| Crystal | Symmetry | Functional | Result |
|---|---|---|---|
| NbCl2F2 | Immm | the Bethe-Salpeter equation (on r²SCAN's bands) | height of the lowest singlet exciton above the lowest triplet 480.9 meV; binding energy of the lowest singlet exciton by the Bethe-Salpeter equation 2.074 eV |
| Au2Cl3Cs4Rb | P4/mmm | the Bethe-Salpeter equation (on r²SCAN's bands) | height of the lowest singlet exciton above the lowest triplet 367.2 meV; binding energy of the lowest singlet exciton by the Bethe-Salpeter equation 0.543 eV; height of the first bright exciton above the lowest singlet 210 meV; separation of the lowest singlet from the first that isn't dark 210 meV |